the γ-Li<sub>3</sub>PO<sub>4</sub> (110)/tetragonal SnO<sub>2</sub> (101) interface was studied in r²SCAN+rVV10, where its work of separation (WoS) equals 1.26 J/m2, its smallest cross-interface atomic separation equals 1.84 Å and its dipole potential step across the interface equals -0.861 eV. the cubic CaO (100)/cubic BAs (100) interface was studied in r²SCAN+rVV10, where its work of separation (WoS) equals 1.59 J/m2, its smallest cross-interface atomic separation equals 1.48 Å and its dipole potential step across the interface equals -3.34 eV. the hexagonal MoSe<sub>2</sub> (0001)/cubic CsAu (110) interface was studied in r²SCAN+rVV10, where its work of separation (WoS) equals 0.390 J/m2, its smallest cross-interface atomic separation equals 3.38 Å and its dipole potential step across the interface equals 0.889 eV. Within r²SCAN+rVV10, the cubic CoSi<sub>2</sub> (111)/rhombohedral Bi<sub>2</sub>Te<sub>2</sub>Se (0001) interface (remark: this method failed a lab check: work of separation) is found to have a work of separation (WoS) of 0.473 J/m2. the spinel Ag<sub>2</sub>MoO<sub>4</sub> (111)/orthorhombic SrGa<sub>2</sub>Te<sub>4</sub> (110) interface, fit 2 was studied in r²SCAN+rVV10, where its work of separation (WoS) equals 1.29 J/m2, its smallest cross-interface atomic separation equals 1.92 Å and its dipole potential step across the interface equals 1.23 eV. P42/mnm SnO2(100) on Fm-3m PbS(100) was studied in r²SCAN+rVV10, where its work of separation (WoS) equals 0.386 J/m2, its smallest cross-interface atomic separation equals 2.76 Å and its dipole potential step across the interface equals 1.05 eV. the bct In (101)/rhombohedral HgIn (01-12) interface was studied in r²SCAN+rVV10, where its work of separation (WoS) equals 1.02 J/m2, its smallest cross-interface atomic separation equals 2.94 Å and its contact potential difference equals -0.0308 eV. the orthorhombic SrHfO<sub>3</sub> (010)/cubic RuS<sub>2</sub> (100) interface was studied in r²SCAN+rVV10, where its work of separation (WoS) equals 1.27 J/m2, its smallest cross-interface atomic separation equals 2.60 Å and its dipole potential step across the interface equals -0.339 eV. Within r²SCAN+rVV10, the rhombohedral NaErS<sub>2</sub> (0001)/thortveitite-type Lu<sub>2</sub>Si<sub>2</sub>O<sub>7</sub> (110) interface is found to have a work of separation (WoS) of 0.545 J/m2, a smallest cross-interface atomic separation of 2.11 Å and a dipole potential step across the interface of -2.19 eV. the WC-terminated ζ-Fe2N-structured W<sub>2</sub>C (110)–CuZn (110) interface was studied in r²SCAN+rVV10, where its interfacial cleavage energy equals 3.23 J/m2, its work of adhesion (lesser of the work of separation and twice the metal surface energy) equals 3.23 J/m2, its Young's contact angle equals 0 ° and its metal–substrate distance equals 1.53 Å. Within r²SCAN+rVV10, Pm-3m NdHg(100) on Pnma NiGe(001) is found to have a work of separation (WoS) of 3.09 J/m2, a smallest cross-interface atomic separation of 2.71 Å and a contact potential difference of -1.34 eV. Pnma Pt2Ge3(100) on Im-3m W(110) was studied in r²SCAN+rVV10, where its work of separation (WoS) equals 3.98 J/m2, its smallest cross-interface atomic separation equals 2.48 Å and its contact potential difference equals -0.246 eV.